Relaxed structures from a DFT study of these cases:
- interstitial C in Cu3Al (Pmmn)
- interstitial C next to a vacancy of Al in Cu3Al (Pmmn)
- interstitial C next to a vacancy of Cu in Cu3Al (Pmmn)
- C at a vacancy of Cu near Cu on Al's site in Cu3Al (Pmmn)

They can include metastable forms and reference structures, such as a clean host or a free molecule. Learned potentials proposed many of the starting structures, and made any amorphous part.

A periodic cell (Al48CCu144), relaxed in r2SCAN:
193
Lattice="0 -10.2791 -8.9549 0 -10.2791 8.9549 -12.5612 0 8.9549" pbc="T T T"
Cu -2.093 -10.269 -7.441
Al 0 -10.277 -5.962
Cu 0 -7.715 -5.969
Cu -2.094 -11.556 -5.2
Cu -2.094 -8.996 -5.211
Cu 0 -14.122 -3.736
Cu -4.187 -11.567 -3.737
Cu 0 -11.568 -3.736
Cu -4.183 -8.987 -3.74
Cu -0.001 -8.996 -3.738
Cu -2.093 -15.412 -2.989
Al -2.095 -12.848 -2.977
Cu -6.272 -10.277 -2.989
Cu -2.094 -10.278 -2.987
Al -2.092 -7.709 -2.979
Cu -2.083 -5.146 -2.978
Cu -0.01 -17.982 -1.499
Al -0.002 -15.419 -1.498
Cu 0.001 -12.85 -1.49
Cu -4.186 -12.848 -1.486
Al -8.346 -10.277 -1.494
Al -4.185 -10.278 -1.496
Al 0.001 -10.28 -1.501
Cu -4.183 -7.71 -1.487
Cu -0.001 -7.716 -1.489
Al -4.191 -5.145 -1.496
Cu -2.098 -16.682 -0.731
Cu -6.273 -14.145 -0.734
Cu -2.092 -14.132 -0.74
Cu -6.27 -11.561 -0.735
Cu -2.093 -11.559 -0.741
Cu -6.273 -8.996 -0.733
Cu -2.093 -9.006 -0.741
Cu -6.283 -6.425 -0.734
Cu -2.095 -6.433 -0.728
Cu -2.106 -3.884 -0.713
Cu -0.009 -19.268 0.743
Cu -4.188 -16.705 0.736
Cu -0.001 -16.712 0.729
Cu -8.374 -14.129 0.732
Cu -4.185 -14.13 0.734
Cu 0 -14.132 0.734
Cu -8.356 -11.568 0.748
Cu -4.184 -11.568 0.737
Cu 0.001 -11.572 0.723
Cu -8.368 -8.988 0.738
Cu -4.184 -8.986 0.737
Cu 0 -8.99 0.728
Cu -8.375 -6.43 0.733
Cu -4.189 -6.429 0.737
Cu -4.193 -3.851 0.738
Al -2.096 -17.976 1.511
Cu -6.281 -15.419 1.49
Cu -2.093 -15.413 1.492
Al -10.459 -12.854 1.503
Al -6.279 -12.853 1.496
Al -2.094 -12.851 1.484
Cu -10.461 -10.278 1.494
Cu -6.279 -10.277 1.485
Cu -2.095 -10.277 1.476
Al -10.47 -7.708 1.503
Al -6.279 -7.711 1.503
Al -2.094 -7.707 1.495
Cu -6.285 -5.143 1.489
Cu -2.094 -5.143 1.498
Al -2.1 -2.576 1.533
Cu -4.188 -17.988 2.99
Al -8.376 -15.417 2.974
Al -4.185 -15.42 2.974
Cu -12.56 -12.851 3.002
Cu -8.375 -12.851 2.993
Cu -4.194 -12.85 2.983
Cu 0 -12.859 2.964
Al -8.376 -10.275 2.981
Al -4.195 -10.274 2.974
Cu -8.374 -7.709 2.988
Cu -4.19 -7.702 2.988
Cu 0 -7.706 2.979
Al -8.375 -5.14 2.976
Al -4.189 -5.135 2.977
Al 0.001 -5.142 2.982
Cu -4.19 -2.567 2.994
Al -4.187 0 2.983
Cu -6.275 -19.279 3.74
Cu -6.28 -16.698 3.744
Cu -2.093 -16.695 3.749
Cu -10.47 -14.141 3.741
Cu -6.286 -14.14 3.739
Cu -2.085 -14.139 3.734
Cu -10.471 -11.56 3.74
Cu -6.299 -11.56 3.73
Cu -2.109 -11.556 3.703
Cu -10.47 -8.998 3.743
Cu -6.281 -8.999 3.745
Cu -2.096 -8.982 3.717
Cu -10.467 -6.422 3.741
Cu -6.284 -6.416 3.742
Cu -2.096 -6.412 3.741
Cu -6.278 -3.858 3.739
Cu -2.094 -3.859 3.75
Cu -6.276 -1.28 3.739
Cu -8.355 -19.259 5.207
Cu -8.372 -16.703 5.211
Cu -4.184 -16.705 5.215
Cu -8.382 -14.132 5.211
Cu -4.222 -14.146 5.202
Cu -8.385 -11.567 5.212
Cu -4.239 -11.572 5.196
Cu -8.382 -8.983 5.211
Cu -4.196 -8.984 5.211
Cu -12.557 -6.446 5.208
Cu -8.373 -6.431 5.212
Cu -4.191 -6.424 5.211
Cu -8.358 -3.857 5.209
Cu -4.187 -3.849 5.213
Cu -8.349 -1.288 5.211
Al -2.205 -12.928 5.928
Cu -2.167 -10.194 5.918
Al -10.464 -17.983 5.973
Al -6.272 -17.986 5.977
Cu -10.472 -15.418 5.964
Cu -6.285 -15.418 5.974
Al -6.309 -12.851 5.972
Al -10.47 -12.85 5.974
Cu -10.469 -10.28 5.964
Cu -6.306 -10.278 5.961
Al -10.47 -7.711 5.979
Al -6.28 -7.711 5.979
Al -2.099 -7.681 5.967
Cu -10.464 -5.143 5.963
Cu -6.278 -5.143 5.967
Al -10.41 -2.575 5.974
Al -6.272 -2.572 5.976
C -1.047 -11.564 6.716
Cu -8.369 -17.989 7.459
Al -8.383 -15.421 7.456
Cu -8.383 -12.851 7.466
Cu -4.241 -12.862 7.47
Al -8.383 -10.276 7.456
Al -4.244 -10.274 7.459
Cu -8.377 -7.706 7.466
Cu -4.19 -7.706 7.47
Al -12.556 -5.167 7.465
Al -8.375 -5.138 7.454
Al -4.184 -5.138 7.454
Cu -12.487 -2.654 7.514
Cu -8.348 -2.571 7.472
Cu -10.433 -19.261 8.231
Cu -10.471 -16.702 8.217
Cu -10.472 -14.141 8.218
Cu -6.3 -14.148 8.225
Cu -10.467 -11.561 8.215
Cu -6.306 -11.561 8.221
Cu -10.467 -9 8.219
Cu -6.297 -8.992 8.224
Cu -2.105 -8.969 8.236
Cu -10.464 -6.424 8.221
Cu -6.281 -6.418 8.22
Cu -10.459 -3.865 8.221
Cu -10.416 -1.277 8.236
Cu -2.155 -11.552 8.321
Cu -8.379 -14.128 9.692
Cu -8.379 -11.569 9.694
Cu -4.201 -11.571 9.695
Cu -8.376 -8.991 9.693
Cu -4.19 -8.987 9.692
Cu -12.558 -6.437 9.691
Cu -8.371 -6.432 9.69
Cu -12.559 -3.867 9.715
Cu -12.546 -1.293 9.73
Cu -10.467 -15.419 10.442
Al -10.468 -12.849 10.449
Cu -10.465 -10.282 10.439
Cu -6.28 -10.28 10.442
Cu -10.465 -5.146 10.444
Al -6.284 -12.851 10.454
Al -10.466 -7.714 10.456
Al -6.279 -7.709 10.456
Al -12.559 -15.431 11.921
Cu -8.374 -12.848 11.945
Al -12.555 -10.273 11.899
Al -8.371 -10.277 11.933
Cu -8.37 -7.705 11.943
Cu -10.465 -14.141 12.695
Cu -10.453 -11.557 12.692
Cu -10.461 -8.998 12.695
Cu -10.466 -6.42 12.695
Cu -12.5 -11.576 14.066
Cu -12.549 -8.965 14.146
Cu -12.549 -14.159 14.151
Cu -12.56 -6.415 14.16
Cu -10.414 -10.266 14.918
Al -12.449 -10.2 16.459

A periodic cell (Al47CCu144), relaxed in r2SCAN:
192
Lattice="0 -10.2791 -8.9549 0 -10.2791 8.9549 -12.5612 0 8.9549" pbc="T T T"
Cu -0.005 -12.848 -5.97
Cu -0.005 -7.71 -5.97
Al -0.018 -10.279 -5.935
Cu -2.102 -11.561 -5.211
Cu -2.102 -8.997 -5.211
Cu -0.001 -14.13 -3.743
Cu -4.188 -11.572 -3.739
Cu -0.003 -11.574 -3.733
Cu -4.188 -8.986 -3.739
Cu -0.003 -8.984 -3.733
Cu -0.001 -6.428 -3.743
Al -2.094 -12.853 -2.979
Cu -6.268 -10.279 -2.998
Cu -2.095 -10.279 -2.988
Al -2.094 -7.706 -2.979
Cu -0.004 -18.033 -1.506
Cu -4.183 -12.854 -1.487
Cu 0 -12.853 -1.488
Al -8.335 -10.279 -1.515
Al -4.184 -10.279 -1.497
Al 0 -10.279 -1.499
Cu -4.183 -7.704 -1.487
Cu 0 -7.706 -1.488
Cu -0.004 -2.526 -1.506
Cu -2.088 -16.708 -0.74
Cu -6.284 -14.137 -0.736
Cu -2.089 -14.146 -0.735
Cu -6.271 -11.561 -0.734
Cu -2.092 -11.562 -0.738
Cu -6.271 -8.997 -0.734
Cu -2.092 -8.997 -0.738
Cu -6.284 -6.421 -0.736
Cu -2.089 -6.412 -0.735
Cu -2.088 -3.85 -0.74
C -11.67 -10.279 -0.262
Cu -0.039 -19.231 0.739
Cu -4.184 -16.713 0.732
Cu -0.002 -16.7 0.732
Cu -8.37 -14.137 0.735
Cu -4.186 -14.132 0.736
Cu 0 -14.13 0.732
Cu -8.365 -11.577 0.736
Cu -4.185 -11.569 0.737
Cu -0.001 -11.569 0.736
Cu -8.365 -8.981 0.736
Cu -4.185 -8.989 0.737
Cu -0.001 -8.99 0.736
Cu -8.37 -6.421 0.735
Cu -4.186 -6.427 0.736
Cu 0 -6.428 0.732
Cu -0.002 -3.858 0.732
Cu -4.184 -3.845 0.732
Cu -0.039 -1.328 0.739
Al -2.1 -17.98 1.501
Cu -6.275 -15.424 1.491
Cu -2.096 -15.415 1.492
Al -10.459 -12.881 1.515
Al -6.274 -12.854 1.501
Al -2.094 -12.848 1.499
Cu -10.484 -10.279 1.492
Cu -6.282 -10.279 1.484
Cu -2.094 -10.279 1.486
Al -10.459 -7.677 1.515
Al -6.274 -7.705 1.501
Al -2.094 -7.71 1.499
Cu -6.275 -5.134 1.491
Cu -2.096 -5.143 1.492
Al -2.1 -2.578 1.501
Cu -4.187 -17.988 2.988
Al -8.374 -15.424 2.978
Al -4.185 -15.416 2.982
Al -0.004 -15.417 2.981
Cu -8.369 -12.854 2.989
Cu -0.002 -12.852 2.982
Cu -4.185 -12.846 2.992
Al -8.382 -10.279 2.971
Al -4.187 -10.279 2.976
Al -0.004 -10.279 2.982
Cu -8.369 -7.704 2.989
Cu -4.185 -7.712 2.992
Cu -0.002 -7.707 2.982
Al -8.374 -5.135 2.978
Al -4.185 -5.142 2.982
Al -0.004 -5.141 2.981
Cu -4.187 -2.57 2.988
Cu -6.283 -19.277 3.742
Cu -6.28 -16.701 3.743
Cu -2.094 -16.696 3.742
Cu -10.469 -14.143 3.748
Cu -6.277 -14.14 3.742
Cu -2.091 -14.128 3.75
Cu -10.472 -11.559 3.735
Cu -6.285 -11.557 3.736
Cu -2.092 -11.554 3.745
Cu -10.472 -8.999 3.735
Cu -6.285 -9.001 3.736
Cu -2.092 -9.004 3.745
Cu -10.469 -6.415 3.748
Cu -6.277 -6.418 3.742
Cu -2.091 -6.431 3.75
Cu -6.28 -3.857 3.743
Cu -2.094 -3.862 3.742
Cu -6.283 -1.282 3.742
Cu -8.378 -19.273 5.214
Cu -8.373 -16.708 5.212
Cu -4.186 -16.706 5.214
Cu -8.374 -14.129 5.211
Cu -4.181 -14.122 5.217
Cu -0.002 -14.124 5.21
Cu -8.377 -11.567 5.206
Cu -4.189 -11.566 5.212
Cu -0.005 -11.56 5.216
Cu -8.377 -8.992 5.206
Cu -4.189 -8.992 5.212
Cu -0.005 -8.998 5.216
Cu -8.374 -6.43 5.211
Cu -4.181 -6.436 5.217
Cu -0.002 -6.434 5.21
Cu -8.373 -3.85 5.212
Cu -4.186 -3.852 5.214
Cu -8.378 -1.285 5.214
Al -10.472 -17.979 5.961
Al -6.284 -17.987 5.979
Cu -10.469 -15.415 5.965
Cu -6.274 -15.415 5.964
Cu -2.093 -15.414 5.965
Al -10.466 -12.845 5.974
Al -6.286 -12.847 5.973
Al -2.084 -12.829 5.985
Cu -10.469 -10.279 5.964
Cu -6.279 -10.279 5.964
Cu -2.06 -10.279 5.982
Al -10.466 -7.713 5.974
Al -6.286 -7.712 5.973
Al -2.084 -7.729 5.985
Cu -10.469 -5.143 5.965
Cu -6.274 -5.144 5.964
Cu -2.093 -5.144 5.965
Al -10.472 -2.579 5.961
Al -6.284 -2.571 5.979
Al -8.372 -15.414 7.449
Al -4.182 -10.279 7.449
Al -8.372 -5.144 7.449
Cu -8.375 -17.984 7.464
Al -12.56 -15.435 7.453
Al -4.185 -15.418 7.458
Cu -4.2 -12.854 7.462
Cu -8.372 -12.845 7.463
Al -8.372 -10.279 7.452
Cu -8.372 -7.714 7.463
Cu -4.2 -7.704 7.462
Al -12.56 -5.123 7.453
Al -4.185 -5.14 7.458
Cu -8.375 -2.574 7.464
Cu -10.434 -19.223 8.17
Cu -10.467 -16.68 8.219
Cu -10.468 -14.132 8.215
Cu -6.284 -14.14 8.221
Cu -10.468 -11.557 8.219
Cu -6.278 -11.558 8.219
Cu -2.106 -11.555 8.213
Cu -10.468 -9.001 8.219
Cu -6.278 -9 8.219
Cu -2.106 -9.004 8.213
Cu -10.468 -6.426 8.215
Cu -6.284 -6.418 8.221
Cu -10.467 -3.878 8.219
Cu -10.434 -1.335 8.17
Cu -8.378 -14.126 9.689
Cu -8.375 -11.568 9.688
Cu -4.194 -11.566 9.693
Cu -8.375 -8.99 9.688
Cu -4.194 -8.992 9.693
Cu -8.378 -6.432 9.689
Cu -10.471 -15.406 10.445
Cu -10.47 -10.279 10.449
Cu -6.283 -10.279 10.444
Cu -2.115 -10.279 10.444
Cu -10.471 -5.152 10.445
Al -10.468 -12.842 10.457
Al -6.287 -12.847 10.455
Al -10.468 -7.716 10.457
Al -6.287 -7.711 10.455
Cu -8.38 -12.845 11.948
Al -8.375 -10.279 11.928
Al -4.198 -10.279 11.942
Cu -8.38 -7.714 11.948
Cu -10.471 -14.137 12.695
Cu -10.476 -11.553 12.71
Cu -10.476 -9.005 12.71
Cu -10.471 -6.421 12.695
Cu -10.505 -10.279 14.944

A periodic cell (Al47CCu144), relaxed in r2SCAN:
192
Lattice="0 -10.2791 -8.9549 0 -10.2791 8.9549 -12.5612 0 8.9549" pbc="T T T"
Cu -2.096 -10.268 -7.447
Cu -2.092 -11.555 -5.204
Cu -2.086 -8.998 -5.221
Cu -4.185 -11.569 -3.738
Cu -4.181 -8.989 -3.742
Cu -2.084 -15.415 -2.982
Al -2.091 -12.848 -2.975
Cu -6.277 -10.28 -2.983
Cu -2.093 -10.278 -2.989
Al -2.092 -7.712 -2.983
Cu -2.082 -5.149 -2.981
Cu -4.184 -12.849 -1.485
Cu -0.001 -12.844 -1.489
Al -4.191 -10.277 -1.497
Al 0 -10.279 -1.505
Al -8.394 -10.244 -1.474
Cu -4.183 -7.709 -1.489
Cu 0 -7.715 -1.489
Al -4.186 -5.142 -1.497
Cu -2.094 -16.69 -0.729
Cu -6.275 -14.142 -0.733
Cu -2.093 -14.133 -0.734
Cu -6.277 -11.557 -0.738
Cu -2.094 -11.555 -0.736
Cu -6.285 -8.992 -0.731
Cu -2.094 -9.001 -0.737
Cu -6.276 -6.419 -0.732
Cu -2.09 -6.428 -0.728
Cu -2.099 -3.876 -0.722
Cu -4.191 -16.703 0.739
Cu -8.378 -14.123 0.731
Cu -4.186 -14.127 0.736
Cu -8.37 -11.553 0.737
Cu -4.185 -11.568 0.737
Cu -8.376 -8.983 0.734
Cu -4.185 -8.987 0.737
Cu -8.377 -6.437 0.731
Cu -4.183 -6.43 0.737
Cu -4.189 -3.85 0.737
Cu -10.469 -10.263 1.427
Al -10.465 -7.719 1.441
Al -2.093 -17.98 1.501
Cu -6.286 -15.415 1.49
Cu -2.089 -15.418 1.489
Al -2.093 -12.851 1.493
Al -10.468 -12.845 1.49
Al -6.284 -12.847 1.494
Cu -6.272 -10.277 1.487
Cu -2.092 -10.275 1.485
Al -6.273 -7.707 1.504
Al -2.091 -7.705 1.505
Cu -6.283 -5.143 1.487
Cu -2.089 -5.137 1.496
Al -2.09 -2.569 1.522
Cu -4.19 -17.99 2.991
Al -8.378 -15.421 2.977
Al -4.186 -15.42 2.973
Cu -8.381 -12.851 2.985
Cu -12.556 -12.847 2.986
Cu -4.195 -12.849 2.985
Al -12.555 -10.282 2.972
Al -8.383 -10.28 2.965
Al -4.188 -10.274 2.979
Cu -12.554 -7.71 2.985
Cu -8.375 -7.71 2.982
Cu -4.185 -7.704 2.993
Al -8.371 -5.141 2.971
Al -4.185 -5.137 2.976
Cu -4.184 -2.568 2.991
Cu -6.282 -16.697 3.747
Cu -2.091 -16.698 3.744
Cu -10.471 -14.144 3.744
Cu -6.289 -14.138 3.74
Cu -2.088 -14.143 3.733
Cu -10.469 -11.565 3.735
Cu -6.297 -11.559 3.73
Cu -2.103 -11.559 3.714
Cu -10.471 -9.001 3.71
Cu -6.283 -8.999 3.739
Cu -2.087 -8.981 3.734
Cu -10.464 -6.425 3.725
Cu -6.282 -6.417 3.743
Cu -2.092 -6.41 3.748
Cu -6.272 -3.86 3.739
Cu -2.089 -3.856 3.749
Cu -6.278 -1.281 3.745
Cu -6.286 -19.279 3.755
Cu -8.375 -19.259 5.243
Cu -8.38 -16.711 5.223
Cu -4.183 -16.705 5.214
Cu -12.558 -14.125 5.217
Cu -8.385 -14.137 5.212
Cu -4.217 -14.146 5.203
Cu -12.56 -11.569 5.21
Cu -8.384 -11.572 5.207
Cu -4.228 -11.573 5.202
Cu -12.559 -8.997 5.208
Cu -8.383 -8.987 5.199
Cu -4.191 -8.985 5.214
Cu -12.555 -6.444 5.209
Cu -8.371 -6.431 5.21
Cu -4.189 -6.424 5.214
Cu -8.351 -3.86 5.205
Cu -4.182 -3.85 5.215
Cu -8.357 -1.285 5.223
Al -2.182 -12.92 5.933
Cu -10.468 -10.277 5.948
Cu -2.155 -10.207 5.93
Al -10.472 -18.032 6.041
Al -6.271 -17.987 5.981
Cu -10.473 -15.429 5.979
Cu -6.29 -15.422 5.977
Al -10.469 -12.85 5.976
Al -6.303 -12.852 5.973
Cu -6.304 -10.279 5.959
Al -10.469 -7.713 5.965
Al -6.276 -7.713 5.977
Al -2.094 -7.686 5.979
Cu -10.461 -5.153 5.96
Cu -6.275 -5.143 5.969
Al -10.405 -2.598 5.967
Al -6.273 -2.571 5.98
C -1.006 -11.517 6.743
Cu -12.542 -17.965 7.492
Cu -8.382 -17.981 7.482
Al -12.56 -15.412 7.469
Al -8.378 -15.413 7.463
Cu -4.227 -12.857 7.466
Cu -8.378 -12.844 7.468
Al -8.38 -10.274 7.451
Al -4.238 -10.268 7.461
Cu -8.377 -7.707 7.46
Cu -4.184 -7.708 7.473
Al -12.554 -5.158 7.465
Al -8.374 -5.136 7.455
Al -4.183 -5.14 7.456
Cu -12.476 -2.627 7.503
Cu -8.356 -2.563 7.471
Cu -10.462 -16.678 8.219
Cu -10.468 -14.112 8.221
Cu -6.292 -14.141 8.226
Cu -6.3 -11.557 8.222
Cu -10.468 -11.547 8.211
Cu -10.468 -8.999 8.214
Cu -6.296 -8.991 8.227
Cu -2.078 -8.983 8.229
Cu -10.464 -6.434 8.221
Cu -6.282 -6.42 8.222
Cu -10.46 -3.885 8.223
Cu -10.426 -1.279 8.213
Cu -2.143 -11.546 8.303
Cu -12.549 -19.253 9.703
Cu -12.551 -16.707 9.69
Cu -12.559 -14.125 9.691
Cu -8.376 -14.128 9.693
Cu -12.558 -11.567 9.686
Cu -8.379 -11.566 9.696
Cu -4.195 -11.569 9.693
Cu -12.559 -8.988 9.689
Cu -8.378 -8.988 9.696
Cu -4.185 -8.986 9.69
Cu -12.556 -6.436 9.698
Cu -8.372 -6.432 9.693
Cu -12.555 -3.859 9.706
Cu -12.542 -1.259 9.693
Cu -10.464 -15.414 10.439
Al -10.466 -12.848 10.448
Cu -10.464 -10.276 10.441
Cu -6.281 -10.279 10.449
Al -6.281 -12.849 10.457
Al -10.466 -7.711 10.464
Al -6.281 -7.709 10.464
Cu -10.463 -5.147 10.451
Al -12.558 -15.424 11.922
Cu -12.558 -12.851 11.93
Cu -8.373 -12.846 11.948
Al -12.554 -10.269 11.922
Al -8.373 -10.273 11.944
Al -4.192 -10.278 11.941
Al -12.557 -5.143 11.936
Cu -12.557 -7.713 11.961
Cu -8.377 -7.71 11.958
Cu -10.462 -14.144 12.696
Cu -10.454 -11.564 12.679
Cu -10.467 -8.996 12.711
Cu -10.466 -6.427 12.716
Cu -12.489 -11.578 14.1
Cu -12.549 -14.161 14.15
Cu -12.541 -8.977 14.205
Cu -12.553 -6.422 14.173
Cu -10.429 -10.294 14.916
Cu -12.44 -10.169 16.48

A periodic cell (Al47CCu144), relaxed in r2SCAN:
192
Lattice="0 -10.2791 -8.9549 0 -10.2791 8.9549 -12.5612 0 8.9549" pbc="T T T"
Cu -0.006 -12.855 -5.958
Cu -0.007 -7.706 -5.956
Al -0.024 -10.28 -5.914
Cu -2.105 -11.567 -5.209
Cu -2.105 -8.995 -5.209
Cu -0.001 -14.116 -3.739
Cu -4.187 -11.572 -3.74
Cu -0.004 -11.569 -3.723
Cu -4.19 -8.987 -3.74
Cu -0.004 -8.984 -3.722
Cu -0.002 -6.438 -3.738
Al -2.095 -12.855 -2.979
Cu -6.267 -10.279 -3.001
Cu -2.096 -10.279 -2.986
Al -2.096 -7.708 -2.976
Cu -0.003 -17.967 -1.496
Cu -4.181 -12.854 -1.489
Cu -0.001 -12.845 -1.485
Al -8.321 -10.278 -1.52
Al -4.184 -10.279 -1.498
Al -0.001 -10.277 -1.489
Cu -4.184 -7.705 -1.487
Cu -0.001 -7.708 -1.48
Al 0.001 -5.131 -1.502
Cu -0.007 -2.56 -1.512
Cu -2.094 -16.704 -0.748
Cu -6.286 -14.136 -0.738
Cu -2.089 -14.143 -0.735
Cu -6.268 -11.563 -0.737
Cu -2.092 -11.561 -0.738
Cu -6.266 -8.996 -0.735
Cu -2.093 -8.996 -0.733
Cu -6.284 -6.419 -0.739
Cu -2.089 -6.414 -0.733
Cu -2.092 -3.855 -0.741
C -11.58 -10.275 -0.108
Cu -4.187 -16.711 0.728
Cu -0.003 -16.678 0.748
Cu -8.368 -14.14 0.734
Cu -4.187 -14.132 0.732
Cu 0 -14.12 0.736
Cu -8.358 -11.582 0.737
Cu -4.186 -11.569 0.734
Cu -0.001 -11.564 0.744
Cu -8.364 -8.975 0.728
Cu -4.181 -8.989 0.742
Cu -8.367 -6.418 0.733
Cu -4.186 -6.427 0.733
Cu 0 -6.429 0.735
Cu -0.002 -3.871 0.735
Cu -4.186 -3.849 0.731
Cu -0.047 -19.195 0.775
Cu -0.001 -8.988 0.751
Cu -0.041 -1.36 0.778
Al -2.107 -17.972 1.498
Cu -6.28 -15.425 1.489
Cu -2.098 -15.412 1.488
Al -10.455 -12.902 1.525
Al -6.271 -12.855 1.502
Al -2.096 -12.847 1.497
Cu -10.463 -10.274 1.525
Cu -6.285 -10.278 1.48
Cu -2.091 -10.278 1.485
Al -10.456 -7.657 1.517
Al -6.276 -7.704 1.497
Al -2.09 -7.706 1.505
Cu -6.272 -5.134 1.49
Cu -2.095 -5.147 1.494
Al -2.104 -2.586 1.502
Cu -4.188 -17.99 2.984
Al -8.38 -15.427 2.98
Al -4.187 -15.417 2.977
Al -0.004 -15.415 2.981
Cu -8.367 -12.857 2.992
Cu -4.186 -12.849 2.987
Cu -0.002 -12.847 2.986
Al -8.373 -10.279 2.976
Al -4.195 -10.283 2.972
Al -0.004 -10.265 3.021
Cu -8.366 -7.704 2.989
Cu -4.194 -7.708 2.986
Cu -0.002 -7.726 3.027
Al -8.373 -5.135 2.976
Al -4.18 -5.146 2.983
Al -0.003 -5.15 2.985
Cu -4.185 -2.572 2.985
Cu -6.287 -19.277 3.741
Cu -6.278 -16.701 3.74
Cu -2.096 -16.693 3.741
Cu -6.28 -14.143 3.74
Cu -2.094 -14.128 3.744
Cu -10.473 -11.563 3.738
Cu -6.285 -11.56 3.737
Cu -2.094 -11.553 3.732
Cu -10.472 -8.996 3.74
Cu -6.279 -9 3.737
Cu -2.095 -9.006 3.728
Cu -6.277 -6.416 3.74
Cu -6.277 -3.857 3.739
Cu -2.092 -3.873 3.745
Cu -6.281 -1.282 3.739
Cu -10.47 -14.154 3.754
Cu -10.468 -6.411 3.75
Cu -2.083 -6.446 3.755
Cu -8.39 -19.272 5.207
Cu -8.374 -16.706 5.212
Cu -4.191 -16.711 5.211
Cu -0.003 -14.153 5.203
Cu -8.372 -14.128 5.211
Cu -4.188 -14.13 5.211
Cu -8.38 -11.567 5.207
Cu -4.197 -11.572 5.205
Cu -0.009 -11.593 5.19
Cu -8.377 -8.991 5.206
Cu -4.178 -8.991 5.205
Cu -8.369 -6.433 5.21
Cu -4.178 -6.435 5.218
Cu -0.001 -6.424 5.215
Cu -8.369 -3.855 5.207
Cu -4.187 -3.852 5.211
Cu -8.372 -1.291 5.206
Al -10.506 -17.994 5.935
Cu -2.108 -10.289 5.93
Al -6.291 -17.991 5.976
Cu -10.468 -15.416 5.967
Cu -6.276 -15.416 5.963
Cu -2.097 -15.421 5.963
Al -10.467 -12.846 5.974
Al -6.288 -12.847 5.972
Al -2.093 -12.843 5.971
Cu -10.469 -10.278 5.966
Cu -6.285 -10.278 5.961
Al -2.035 -7.76 5.955
Al -10.465 -7.714 5.977
Al -6.279 -7.714 5.971
Cu -10.465 -5.149 5.965
Cu -6.273 -5.143 5.962
Cu -2.091 -5.15 5.966
Al -10.468 -2.591 5.951
Al -6.282 -2.571 5.977
Cu -0.082 -10.234 7.274
Al -8.373 -15.413 7.447
Al -4.201 -10.278 7.444
Al -8.372 -5.144 7.448
Cu -8.374 -17.979 7.454
Al -12.559 -15.417 7.456
Al -4.186 -15.419 7.454
Cu -8.375 -12.845 7.462
Cu -4.193 -12.85 7.456
Al -8.374 -10.278 7.453
Cu -8.373 -7.714 7.463
Cu -4.194 -7.702 7.452
Al -4.185 -5.139 7.453
Cu -8.376 -2.573 7.455
Cu -10.421 -19.203 8.145
Cu -10.464 -16.673 8.217
Cu -10.468 -14.129 8.217
Cu -6.281 -14.138 8.217
Cu -10.469 -11.556 8.218
Cu -6.282 -11.56 8.217
Cu -2.11 -11.553 8.204
Cu -10.47 -9 8.223
Cu -6.283 -8.998 8.219
Cu -2.11 -8.997 8.19
Cu -10.468 -6.427 8.217
Cu -6.284 -6.418 8.216
Cu -10.466 -3.884 8.221
Cu -10.416 -1.355 8.169
Cu -8.373 -14.123 9.686
Cu -8.374 -11.567 9.686
Cu -4.185 -11.566 9.684
Cu -8.38 -8.99 9.694
Cu -4.181 -8.991 9.678
Cu -8.376 -6.435 9.686
Cu -10.467 -15.395 10.446
Cu -10.473 -10.278 10.447
Cu -6.275 -10.278 10.437
Al -10.467 -12.838 10.454
Al -6.284 -12.844 10.453
Cu -2.113 -10.278 10.451
Al -10.473 -7.715 10.463
Al -6.281 -7.714 10.45
Cu -10.47 -5.163 10.45
Cu -8.38 -12.846 11.944
Al -8.369 -10.282 11.924
Al -4.2 -10.279 11.938
Cu -8.372 -7.709 11.944
Cu -10.471 -14.135 12.694
Cu -10.478 -11.549 12.698
Cu -10.476 -9.004 12.695
Cu -10.48 -6.435 12.702
Cu -10.476 -10.285 14.893
